crystal & system & theory & remark & activation barrier relative to the adsorbed reactants [eV] & TS energy relative to isolated reactants [eV] & reverse barrier from the adsorbed products [eV] \\
\hline
(101) surface of α-cristobalite SiO$_2$ with a single-silanol density of 4.9 nm⁻² & etch step (*NH)SiF(CH3)2 + HF(g) → *NH2 + SiF2(CH3)2(g) (HF breaking the last Si-N back bond), computational cell spanning 1.63 nm² in the surface plane & r2SCAN+rVV10 & this method missed its lab check on barriers & 0.57 & 0.17 & 1.24 \\